r²SCAN+SOC run on Tl₂Zr₃OF₁₂ (R3̄m) finished: spin splitting ΔEVB = 0.00 meV, valence-band spin-splitting constant = 0.00 eV Å, CB spin splitting = 0.00 meV, spin-splitting parameter α of the conduction band = 0.00 eV Å
r²SCAN+rVV10 run on Ba3As4P (Pnma) finished: dNN(As–P) = 2.25 Å, dNN(As–As) = 2.45 Å, dNN(Ba–As) = 3.17 Å